Simulation summary

tetragonal Ba2ScSbO6 [P4/mmm]; PBE (remark: doubtful); hole effective mass (harmonic mean over directions) 1.645 m0
GeSi2N4 [Pm], +1% uniaxial strain along [100]; PBE (remark: doubtful); hole effective mass (harmonic mean over directions) 1.270 m0
cubic BaSrZr2O6 [Fm-3m]; PBEsol (remark: doubtful); hole effective mass (harmonic mean over directions) 1.222 m0
rhombohedral PbCdSe2 [R3m]; PBEsol+D3(BJ); hole effective mass (harmonic mean over directions) 0.562 m0
ScGeBiSe4, nanosheet; PBEsol; hole effective mass (harmonic mean over directions) 0.360 m0
K2SnCl6 [Fm-3m], +1.2% uniaxial strain along [110]; r2SCAN (remark: doubtful); hole effective mass (harmonic mean over directions) 1.167 m0
tetragonal BiScAl2O6 [I-42m], at 16 GPa; PBEsol (remark: doubtful); hole effective mass (harmonic mean over directions) 0.780 m0
BAlN2 [P-4m2], -1.5% biaxial strain in the (001) plane, other dimensions held; PBE+D3(BJ) (remark: doubtful); hole effective mass (harmonic mean over directions) 0.733 m0